Benchmark for vacancy-ordered double perovskite Rb2MoCl6

Lattice constant a: calculated: GGA-PBE 10.27 Å; GGA-PBEsol 9.876 Å | measured: 9.99 Å (K2PtCl6 type, X-ray powder diffraction)
Formation energy: calculated: r2SCAN meta-GGA -1.721 eV/atom; PET-OMat-S (machine-learned potential) -1.616 eV/atom; GGA-PBE -1.476 eV/atom | measured: -1479 kJ/mol, or -1.703 eV/atom (formation enthalpy, single crystal, 298 K)